[TASK] O-deficient site (V_O) with added H close to the a-Al2O3/a-InGaZnO4 interface, depth in a-Al2O3 = 2.0 Å, relative to interface 1 (remark: one site in one model; shallow levels aren't counted; the passivant doesn't stay bonded at the defect; includes a wider rearrangement of the stack; its depth differs with its charge): most stable defect charge state with the Fermi energy at the amorphous InGaZnO4 valence-band edge = 3 e, equilibrium defect charge in the n-type limit, E_F = E_C of amorphous InGaZnO4 = 1 e
[ωB97M-V/SMD//B3LYP-D4] Si-Si bond cleavage in Si(OH)2F-SiH3 (a cluster model of silicon) by HF2⁻ in aqueous solution, 1 M etchant, 3 more waters treated explicitly, associative channel (remark: this method missed its lab check): ΔG‡ component at 25 °C from the electronic energy in vacuum = -66.6 kJ mol⁻¹, implicit solvation contribution to the free energy barrier at 25 °C = 70.1 kJ mol⁻¹, ZPE correction to the activation free energy at 25 °C = 7.1 kJ mol⁻¹, thermal enthalpy contribution to the Gibbs free energy of activation at 25 °C = -0.6 kJ mol⁻¹, −TΔS‡ at 25 °C = 52.4 kJ mol⁻¹
[r2SCAN+rVV10] isolated Zn atom on free-standing monolayer 1H-MoS2 with one ring bounded by three vacant S columns, transition state for permeation through the layer: atom-to-midplane distance of the sheet = 0.00 Å, Q_B(Zn) = -0.17 e, Hirshfeld-partitioned spin magnetization on Zn = 0.04 Bohr magnetons, total magnetisation = 0 Bohr magnetons, shortest Zn-Mo distance = 2.32 Å, deformation energy of the sheet = 1.35 eV
[r²SCAN] Al self-diffusion along the Σ5 (210)[001] symmetric tilt grain boundary in fcc Al (remark: this method missed its lab check; may depend on the cell's width): change in diffusion activation energy from bulk to boundary (direction of lowest activation energy) = -0.81 eV
[HSE06] SiO2-covered Si(001) (model #3), Si atom (bonded to 1 F at 1.61 Å and 3 Si at 2.31 to 2.37 Å; bonded to the added F; 0.9 Å into the Si from the interface) at a Si dangling bond (backed by three Si, a centre of the Pb family) with added F (charge 0; 0.5 Å into the Si from the interface) in a stack (remark: one small model of the interface): IAO atomic charge of silicon in the electronic ground state = 0.58 e
[rev-vdW-DF2//r2SCAN+rVV10] atomic Cl adsorbed on amorphous Al2O3 with 7.2 F per nm², coverage of 0.90 nm⁻² (remark: not checked against measurements; one small patch, and a learned potential made the glass; the surface is metastable, as it has a lower form; a bond of the surface opens): E_slab+ads − E_slab − E_ads,free = -0.87 eV, adsorption energy relative to ½ Cl2 = 0.55 eV
[PBEsol ΔSCF on r2SCAN+rVV10 geometries] SiO2 (amorphous, dried, strained and exposed Si, free OH: 1.4/nm²), Si atom (bonded to 2 N and 2 C) of intact adsorbed SiMe2(NMe2)2, surface coverage 0.69 nm⁻² (remark: not checked against measurements; one small patch, and a learned potential made the glass; the surface is metastable, as it has a lower form): Si 2p3/2 core-electron binding energy shift (ΔCEBE) relative to Si attached to 2 N and 2 C in gaseous (Me2N)2SiMe2 = 1.43 eV
[LAK on r2SCAN geometries] indium zinc oxide (amorphous, 2 In per 1 Zn), O atom (bonded to 2 In and 3 Zn; 3.24 Å from the defect) at interstitial H (charge +1; as a hydroxyl; nearest metals Zn at 2.4 Å, Zn at 2.5 Å, In at 2.6 Å, In at 2.7 Å and In at 2.9 Å) (remark: such values missed their lab check; a learned potential made the glass): ¹⁷O quadrupolar coupling constant C_Q = -1.25 MHz
[CCSD(T)//PBE0-D3(BJ)] gas-phase reaction ZnCl(OEt) → ZnCl(OH) + C2H4 (remark: not checked against measurements): heat of reaction at 298 K (ΔH, negative if exothermic) = 48.9 kJ mol⁻¹
[r2SCAN with semicore states] amorphous oxide with a metal composition of In:Ga:Zn = 1:1:4, O atom (bonded to 1 In and 3 Zn at 1.95 to 2.23 Å), pristine structure from quench run 3 (remark: such values missed their lab check; a learned potential made the glass): ¹⁷O quadrupolar coupling constant C_Q = -2.11 MHz
[harmonic transition-state theory on RPBE//rev-vdW-DF2] AlFI2* dissociation to AlI2* + F* on the RhAl(110) surface exposing both Al and Rh (remark: a bond is so stretched that an adsorbate may be little more than its pieces; only an estimate, as no saddle converged): log10(k_f/s⁻¹) at 200 °C = 1.3, log10(k_f/s⁻¹) at 300 °C = 3.2, log10(k_f/s⁻¹) at 400 °C = 4.6
[r2SCAN-D4//PBE0-D3(BJ)] gas-phase reaction ScCp3 + HF → ScCp2F + CpH (remark: not checked against measurements): heat of reaction at 298 K (ΔH, negative if exothermic) = -103.9 kJ mol⁻¹